First-principles data

[ωB97X-D3(BJ)] gaseous TiCp(NH2)2⁺, singlet, cation of: diamido(cyclopentadienyl)titanium: ZPE = 3.710 eV
[harmonic transition-state theory on r2SCAN+rVV10//rev-vdW-DF2] the reaction Ni(acac)2* → Ni(acac)* + acac* on Al/Ni-terminated NiAl(110) precovered with 1.8 acac per nm², 1.64 nm² cell, acac: acetylacetonate (remark: the same calculation in rev-vdW-DF2 missed its lab check on clean surfaces' barriers; DFT didn't follow the whole path; may be too fast, as any rise to the separated fragments isn't counted): log10 of the forward rate constant in s⁻¹ at 200 °C = 0.8, log10 of the forward rate constant in s⁻¹ at 300 °C = 2.9, log10 of the forward rate constant in s⁻¹ at 400 °C = 4.3, log10 of the reactive sticking coefficient at 300 °C, neglecting site blocking by the layer = 0.0
[HSE06 hybrid DFT] interstitial H in non-crystalline In-Zn oxide of metal ratio In:Zn = 5:1, 174-atom supercell, sample 2, EF at the CBM, referenced to ½H2 (remark: a learned potential made the glass; not checked against measurements): formation energy of the energetically most favourable site, charge +1 = -1.62 eV, defect formation energy at the lowest-energy site (q = -1, only the hydride counted for q = -1) = 1.25 eV, E_form at the most stable site (OH beside 2 trapped e⁻, q = -1) = 0.49 eV
[rev-vdW-DF2] surface reaction CHNH2(a) → CNH2(a) + H(a) on the Si termination of TiSi(210) (unit cell axes b < c < a): transition-state C–H bond length for the bond being broken = 1.69 Å, modulus of the imaginary harmonic frequency of the transition structure on a rigid slab = 963 cm-1, net Bader charge of the adsorbate at the transition state = -1.34 e, change in forward activation energy on including zero-point energy = -0.15 eV
[scalar-relativistic Hartree-Fock] isolated neutral He–Ta atom pair, lowest-energy electronic solution found, head-on encounter, energy as ECM (remark: not checked against measurements): closest-approach distance at 300 eV = 0.4701 Å, closest-approach distance at 1000 eV = 0.296 Å, closest-approach distance at 3000 eV = 0.1822 Å
[RPBE//rev-vdW-DF2] the reaction RuOF4(g) + 4/3 BH3(g) → Ru(s) + 4/3 BF3(g) + H2(g) + H2O(g) (remark: this method missed its lab check, putting depositions too far uphill): reaction energy from total electronic energies = -9.65 eV, Gibbs reaction energy at 200 °C, all gases at 1 bar each = -10.04 eV, Gibbs reaction energy at 300 °C, all gases at 1 bar each = -10.15 eV, Gibbs reaction energy at 400 °C, all gases at 1 bar each = -10.25 eV
[DFT-LDA] polar orthorhombic ZrO2 (space group Pca2_1) with 3.12% of the cations replaced by In and 3.12% by Ta, σ = 0, single SQS configuration, Zr30InTaO64 (remark: not checked against measurements): tr(ε∞)/3 = 5.51
[DD-RSH-CAM] scandium aluminum nitride (ScAl7N8) (Cm), interstitial zinc, alloy with ordered site occupancies (remark: a lower state may be missing; this method missed its lab check): max. stable charge state q = 2 e